compound	space group	theory	result
InGa2Sn4	Cmmm	r2SCAN	5s orbital population per In atom (occupied states) 1.5; normalized first moment of the occupied In 5s projected density of states about EF -4.34 eV; 5p orbital population per In atom (occupied states) 1.5; normalized first moment of the occupied In 5p projected density of states about EF -3.68 eV; 4s orbital population per Ga atom (occupied states) 1.2; normalized first moment of the occupied Ga 4s projected density of states about EF -6.08 eV
Y3Ge4	Cmcm	r2SCAN	4d orbital population per Y atom (occupied states) 2.1; normalized first moment of the occupied Y 4d projected density of states about EF -2.28 eV; 4s orbital population per Ge atom (occupied states) 1.4; normalized first moment of the occupied Ge 4s projected density of states about EF -8.37 eV; 4p orbital population per Ge atom (occupied states) 2.9; normalized first moment of the occupied Ge 4p projected density of states about EF -2.60 eV
MnIrPt6	C2/m	r2SCAN	3d orbital population per Mn atom (occupied states) 5.5; normalized first moment of the occupied Mn 3d projected density of states about EF -2.96 eV; 5d orbital population per Ir atom (occupied states) 7.9; normalized first moment of the occupied Ir 5d projected density of states about EF -3.16 eV; 5d orbital population per Pt atom (occupied states) 9.0; normalized first moment of the occupied Pt 5d projected density of states about EF -3.57 eV
Rh7Pt5	C2/m	r2SCAN	4d orbital population per Rh atom (occupied states) 8.2; normalized first moment of the occupied Rh 4d projected density of states about EF -2.95 eV; 5d orbital population per Pt atom (occupied states) 8.8; normalized first moment of the occupied Pt 5d projected density of states about EF -3.90 eV
YAu2Zn9	I4_1/amd	r2SCAN	4d orbital population per Y atom (occupied states) 2.8; normalized first moment of the occupied Y 4d projected density of states about EF -2.14 eV; 5d orbital population per Au atom (occupied states) 9.8; normalized first moment of the occupied Au 5d projected density of states about EF -5.40 eV; 3d orbital population per Zn atom (occupied states) 10; normalized first moment of the occupied Zn 3d projected density of states about EF -7.67 eV
Ce2CoTiS5	Cmc2_1	r2SCAN	5d orbital population per Ce atom (occupied states) 1.8; 4f orbital population per Ce atom (occupied states) 1.2; occupied Ce 4f band center relative to the valence band maximum -0.55 eV; 3d orbital population per Co atom (occupied states) 7.6; occupied Co 3d band center relative to the valence band maximum -2.47 eV; 3d orbital population per Ti atom (occupied states) 2.8
FeF4	P21/c	r2SCAN+U+rVV10	3d orbital population per Fe atom (occupied states) 5.5; occupied Fe 3d band center relative to the valence band maximum -5.03 eV; 2p orbital population per F atom (occupied states) 5.5; occupied F 2p band center relative to the valence band maximum -2.01 eV
C16H15ClN4O2	P-1	r2SCAN+rVV10	2p orbital population per C atom (occupied states) 2.6; occupied C 2p band center relative to the valence band maximum -5.64 eV; 1s orbital population per H atom (occupied states) 0.7; occupied H 1s band center relative to the valence band maximum -5.94 eV; 2p orbital population per O atom (occupied states) 4.6; occupied O 2p band center relative to the valence band maximum -3.59 eV
PtAg	P-6m2	r2SCAN	5d orbital population per Pt atom (occupied states) 9.1; normalized first moment of the occupied Pt 5d projected density of states about EF -2.83 eV; 4d orbital population per Ag atom (occupied states) 9.9; normalized first moment of the occupied Ag 4d projected density of states about EF -4.49 eV
CsAcF4	P4/mmm	r2SCAN	2p orbital population per F atom (occupied states) 5.6; occupied F 2p band center relative to the valence band maximum -0.83 eV
ordered YGa1.5Al0.5	Fmmm	r2SCAN	3p orbital population per Al atom (occupied states) 2.3; normalized first moment of the occupied Al 3p projected density of states about EF -2.78 eV
Ta4Nb2W5	P-1	r2SCAN	5d orbital population per Ta atom (occupied states) 4.0; normalized first moment of the occupied Ta 5d projected density of states about EF -1.96 eV; 4d orbital population per Nb atom (occupied states) 4.3; normalized first moment of the occupied Nb 4d projected density of states about EF -2.01 eV; 5d orbital population per W atom (occupied states) 4.9; normalized first moment of the occupied W 5d projected density of states about EF -2.25 eV
YZnGa	Immm	r2SCAN	4d orbital population per Y atom (occupied states) 2.3; normalized first moment of the occupied Y 4d projected density of states about EF -2.11 eV; 3d orbital population per Zn atom (occupied states) 9.9; normalized first moment of the occupied Zn 3d projected density of states about EF -7.47 eV; 4s orbital population per Ga atom (occupied states) 1.2; normalized first moment of the occupied Ga 4s projected density of states about EF -6.77 eV
CoNi2Bi2S2	C2/m	r2SCAN	6p orbital population per Bi atom (occupied states) 3.1; normalized first moment of the occupied Bi 6p projected density of states about EF -3.69 eV; 3p orbital population per S atom (occupied states) 4.6; normalized first moment of the occupied S 3p projected density of states about EF -4.65 eV
TiGeO3	R-3	r2SCAN+U+rVV10	3d orbital population per Ti atom (occupied states) 1.9; occupied Ti 3d band center relative to the valence band maximum -5.00 eV; 4s orbital population per Ge atom (occupied states) 1.5; occupied Ge 4s band center relative to the valence band maximum -5.28 eV; 4p orbital population per Ge atom (occupied states) 1.2; occupied Ge 4p band center relative to the valence band maximum -3.97 eV
MnNi12Sn3	P4/mmm	r2SCAN	3d orbital population per Mn atom (occupied states) 5.7; normalized first moment of the occupied Mn 3d projected density of states about EF -2.60 eV; 3d orbital population per Ni atom (occupied states) 8.9; normalized first moment of the occupied Ni 3d projected density of states about EF -1.90 eV; 5s orbital population per Sn atom (occupied states) 1.5; normalized first moment of the occupied Sn 5s projected density of states about EF -8.58 eV
Na3Mn2SbO6	C2/m	r2SCAN+U	3d orbital population per Mn atom (occupied states) 5.2; occupied Mn 3d band center relative to the valence band maximum -2.47 eV; 5s orbital population per Sb atom (occupied states) 0.7; occupied Sb 5s band center relative to the valence band maximum -8.73 eV; 5p orbital population per Sb atom (occupied states) 1.1; occupied Sb 5p band center relative to the valence band maximum -5.65 eV
ZnInGa	F-43m	r2SCAN	3d orbital population per Zn atom (occupied states) 9.9; normalized first moment of the occupied Zn 3d projected density of states about EF -7.92 eV; 5s orbital population per In atom (occupied states) 1.3; normalized first moment of the occupied In 5s projected density of states about EF -5.42 eV; 5p orbital population per In atom (occupied states) 2.1; normalized first moment of the occupied In 5p projected density of states about EF -3.74 eV
MnGeO3	C2/c	r2SCAN+U	3d orbital population per Mn atom (occupied states) 5.2; occupied Mn 3d band center relative to the valence band maximum -2.48 eV; 4s orbital population per Ge atom (occupied states) 0.5; occupied Ge 4s band center relative to the valence band maximum -8.95 eV; 4p orbital population per Ge atom (occupied states) 1.0; occupied Ge 4p band center relative to the valence band maximum -5.86 eV
K2Sc2NpSe6	C2/m	r2SCAN+rVV10	3p orbital population per K atom (occupied states) 6.0; occupied K 3p band center relative to the valence band maximum -13.27 eV; 3d orbital population per Sc atom (occupied states) 1.6; 6d orbital population per Np atom (occupied states) 2.3; 5f orbital population per Np atom (occupied states) 4.0; occupied Np 5f band center relative to the valence band maximum -0.47 eV
Ca7Cu3	P6_3mc	r2SCAN	3d orbital population per Cu atom (occupied states) 9.9; normalized first moment of the occupied Cu 3d projected density of states about EF -2.95 eV
La2Pd3AgSi4	P-4m2	r2SCAN	5d orbital population per La atom (occupied states) 2.3; normalized first moment of the occupied La 5d projected density of states about EF -2.55 eV; 4f orbital population per La atom (occupied states) 0.2; normalized first moment of the occupied La 4f projected density of states about EF -1.98 eV; 4d orbital population per Pd atom (occupied states) 9.2; normalized first moment of the occupied Pd 4d projected density of states about EF -3.96 eV
Cu2ZrTe2Se	C2/m	r2SCAN	5p orbital population per Te atom (occupied states) 4.5; normalized first moment of the occupied Te 5p projected density of states about EF -3.36 eV; 4p orbital population per Se atom (occupied states) 4.6; normalized first moment of the occupied Se 4p projected density of states about EF -3.56 eV
LaZnNiFeO6	Cm	r2SCAN+U	5d orbital population per La atom (occupied states) 1.2; normalized first moment of the occupied La 5d projected density of states about EF -3.57 eV; 4f orbital population per La atom (occupied states) 0.2; normalized first moment of the occupied La 4f projected density of states about EF -2.49 eV; 3d orbital population per Zn atom (occupied states) 9.9; normalized first moment of the occupied Zn 3d projected density of states about EF -5.20 eV
Sr2Pd4AlGe3	P-4m2	r2SCAN	4d orbital population per Pd atom (occupied states) 9.3; normalized first moment of the occupied Pd 4d projected density of states about EF -3.55 eV; 3p orbital population per Al atom (occupied states) 2.1; normalized first moment of the occupied Al 3p projected density of states about EF -2.92 eV; 4s orbital population per Ge atom (occupied states) 1.5; normalized first moment of the occupied Ge 4s projected density of states about EF -8.75 eV
Sc2ZrFeCu2Al3	Amm2	r2SCAN	3d orbital population per Cu atom (occupied states) 9.7; normalized first moment of the occupied Cu 3d projected density of states about EF -3.50 eV; 3p orbital population per Al atom (occupied states) 2.6; normalized first moment of the occupied Al 3p projected density of states about EF -2.86 eV
CaP2O6	Cc	r2SCAN	3p orbital population per P atom (occupied states) 1.1; occupied P 3p band center relative to the valence band maximum -5.52 eV; 2p orbital population per O atom (occupied states) 5.1; occupied O 2p band center relative to the valence band maximum -2.62 eV
K2NiFe(CN)6	Fm-3m	r2SCAN	2p orbital population per C atom (occupied states) 2.5; occupied C 2p band center relative to the valence band maximum -4.01 eV; 2p orbital population per N atom (occupied states) 3.8; occupied N 2p band center relative to the valence band maximum -3.97 eV
Y4NiSe2S	P2/m	r2SCAN	4d orbital population per Y atom (occupied states) 2.1; normalized first moment of the occupied Y 4d projected density of states about EF -2.89 eV; 3d orbital population per Ni atom (occupied states) 8.9; normalized first moment of the occupied Ni 3d projected density of states about EF -1.99 eV; 4p orbital population per Se atom (occupied states) 4.7; normalized first moment of the occupied Se 4p projected density of states about EF -4.51 eV
Sr6In2Ga	Fmmm	r2SCAN	4p orbital population per Ga atom (occupied states) 3.0; normalized first moment of the occupied Ga 4p projected density of states about EF -1.08 eV
Li3Cr2(PO4)2F2	P-1	r2SCAN+U	2p orbital population per F atom (occupied states) 5.7; occupied F 2p band center relative to the valence band maximum -6.93 eV
VBeH	Cmcm	r2SCAN	3d orbital population per V atom (occupied states) 4.0; normalized first moment of the occupied V 3d projected density of states about EF -2.20 eV; 1s orbital population per H atom (occupied states) 1.0; normalized first moment of the occupied H 1s projected density of states about EF -7.35 eV